Simulation summary

[PBE+D3(BJ)] As2Sb2Se3Te3 (Cm): a-axis length = 6.970 angstrom, lattice constant b = 4.026 angstrom, cell length c = 19.11 angstrom, density ρ = 6.322 g/cm3, average nearest-neighbor distance = 2.840 angstrom, average distance between As and its 6 nearest neighbours = 2.792 angstrom
[PBE] Co (Fm-3m), Ni substituting for Co, 3.7% Ni: a-axis length = 3.517 angstrom, mean dopant-site bond length (CN = 12) = 2.493 angstrom, change in average atomic volume = 0.205 %
[r²SCAN] TaNbC2 (P-6m2), tungsten replacing niobium (W_Nb), on 1 of 8 sublattice sites: a-axis length = 3.690 angstrom, cell length c = 4.415 angstrom, mean dopant-site bond length (CN = 5) = 2.122 angstrom, change in average atomic volume = -0.577 %
[PBEsol] rutile-type zirconia, hafnium replacing zirconium (Hf_Zr), on 1 of 8 sublattice sites: a-axis length = 4.848 angstrom, cell length c = 3.237 angstrom, mean dopant-site bond length (CN = 6) = 2.086 angstrom, change in average atomic volume = -0.243 %
[PBE] germanium nitride (I-43d), oxygen replacing nitrogen (O_N), on 1 of 16 sublattice sites: a-axis length = 6.941 angstrom, mean dopant-site bond length (CN = 3) = 1.955 angstrom, change in average atomic volume = 1.909 %
[PBEsol] Mg2LaTaO6 (R-3), strontium replacing lanthanum (Sr_La), on 1 of 4 sublattice sites: a-axis length = 5.572 angstrom, cell length c = 14.29 angstrom, mean dopant-site bond length (CN = 6) = 2.458 angstrom, change in average atomic volume = 0.291 %
[PBEsol] rutile germanium dioxide, fluorine replacing oxygen (F_O), doped with 12.5% fluorine and biaxially strained by -1.6% in the (001) plane: a-axis length = 4.359 angstrom, cell length c = 3.058 angstrom, mean dopant-site bond length (CN = 3) = 2.052 angstrom, change in average atomic volume = 4.884 %
[rev-vdW-DF2] WSSe (P3m1): a-axis length = 3.234 angstrom, cell length c = 25.50 angstrom